Computed values

r²SCAN run on Au-Ag compound Au2Ag (P-3m1), (0001) surface plane, 7.0 Å thin film finished: surface energy = 0.74 J/m2
LDA run on In2AlAs3 (indium aluminum arsenide) (Imm2), (010) surface plane, 12.6 Å thin film (remark: doubtful: it includes the strain energy of another functional's geometry) finished: surface energy = 0.66 J/m2
MACE-MPA-0 (machine-learned potential) run on EuZn3 (Fm-3m), (110) surface, 4.7 Å film finished: surface energy = 0.58 J/m2
SevenNet-0 (machine-learned potential) run on Ni2In3 (P-3m1), (10-10) surface, 7.5 Å film finished: surface energy = 0.93 J/m2
PET-OMAD-S (machine-learned potential) run on HfNbO4 (hafnium niobium oxide) (I-4m2), (100) surface plane, 4.0 Å thin film finished: surface energy = 0.84 J/m2
PET-OMAD-S (machine-learned potential) run on sodium tetraselenophosphate (Na3PSe4) (P-42_1c), (100) surface plane, 14.7 Å thin film finished: surface energy = 0.27 J/m2
PBEsol+D3(BJ) run on wurtzite InP (P63mc), (10-10) surface, 14.6 Å film (remark: doubtful: it includes the strain energy of another functional's geometry) finished: surface energy = 0.82 J/m2 [experiment: InP (F-43m): surface energy 0.86 J/m² (single crystal, (110) face, indentation bend fracture)]
LDA run on hcp elemental rhodium (0001) surface (P6_3/mmc), 6.6 Å thin film (remark: doubtful: it includes the strain energy of another functional's geometry) finished: surface energy = 2.67 J/m2